First-principles data

In–As bond cleavage in In(OH)₂(H₂O)-AsH₂ (a cluster model of InAs) by H₂SO₄ in aqueous solution (3 additional explicit water molecules, 1 M preassociated etchant, incoming ligand binds to the metal first) was studied in ωB97M-V/SMD//B3LYP-D4 (remark: this method missed its lab check; includes the metal's uptake of water; the metal may hold too few waters), where its product-complex free energy at 25 °C, referenced to the free reactants equals -37.0 kJ/mol. Within scalar-relativistic MP2, a free pair of neutral nitrogen and osmium atoms (lowest state found, impact parameter b = 0, vs. E_cm) (remark: not checked against measurements; lacks spin-orbit coupling, which matters here) is found to have a r_min at 1 eV of 1.269 Å, a r_min at 3 eV of 1.240 Å, a r_min at 10 eV of 1.161 Å, a r_min at 30 eV of 1.033 Å and a r_min at 100 eV of 0.846 Å. Within harmonic transition-state theory on r2SCAN+rVV10//rev-vdW-DF2, the elementary step RuO₄* → RuO₃* + O* on H-covered Ru(0001) with 11.8 preadsorbed H atoms per nm² (1.02 nm² of surface per periodic cell) (remark: the same calculation in rev-vdW-DF2 missed its lab check on clean surfaces' barriers; may be too fast, as any rise to the separated fragments isn't counted) is found to have a log10 of the reactive sticking probability at 300 °C, assuming no blocking by the layer of 0.0. Within HSE06 on r2SCAN geometries, ZnO (P63mc) with Br on 2.78% of the O sites (1.2×10²¹ cm⁻³) (periodic array of neutral dopants, at the undoped r2SCAN lattice, no spin-orbit coupling) (remark: this method missed its lab check) is found to have a Drude effective mass in the c direction of the dopant-free host with the same number of electrons in rigid bands of 0.435 m_0 and a rigid-band optical mass m*_opt perpendicular to c of the undoped crystal at matched electron density of 0.453 m_0.